Formula & Space group & System & Functional & Remark & Surface energy per unit area [J/m²] & measured \\
\hline
Mg3Sc4Hf & P4/mmm & (110) surface, 9.1 Å film & HSE & doubtful: it includes the strain energy of another functional's geometry & 1.19 & - \\
Rb1 Sc1 Te2 (11-20) surface & P6_3/mmc, hexagonal & 4.3 Å thick layer & r²SCAN & - & 0.23 & - \\
CaCo4In6 & I-42m & (001) surface, 9.5 Å film & vdW-DF-C09 & doubtful: it includes the strain energy of another functional's geometry & 1.52 & - \\
Bi2 Ca2 Cd1 (100) surface & Cmc2_1, orthorhombic & 9.5 Å thick layer & HSE & - & 0.69 & - \\
Fe1 Rh1 S4 (010) surface & P2_1/c, monoclinic & 5.5 Å thick layer & r²SCAN & doubtful: it includes the strain energy of another functional's geometry & 0.73 & - \\
Rh1 Sn4 (110) surface & I4_1/acd, tetragonal & 6.6 Å thick layer & GGA-PBEsol & - & 0.82 & - \\
In1 N4 Sc2 Y1 (110) surface & Imma, orthorhombic & 9.2 Å thick layer & GGA-PBEsol & - & 1.08 & - \\
YPtAg2 & I4/mmm & (100) surface, 6.0 Å film & WC & doubtful: it includes the strain energy of another functional's geometry & 1.76 & - \\
Ta4 W3 (010) surface & Cm, monoclinic & 4.8 Å thick layer & HSEsol & doubtful: it includes the strain energy of another functional's geometry & 3.69 & - \\
YPt3As & I4mm & (100) surface, 10.0 Å film & MACE-MPA-0 (machine-learned potential) & - & 1.13 & - \\
Ni8 Sb1 Sn2 (001) surface & Immm, orthorhombic & 10.9 Å thick layer & DFT-LDA & doubtful: it includes the strain energy of another functional's geometry & 2.23 & - \\
Cr & Im-3m & (311) surface, 6.4 Å film & PET-OMat-S (machine-learned potential) & - & 3.54 & Cr (Im-3m): mean surface energy 2.3 J/m² (solid-vapor, at the melting point) \\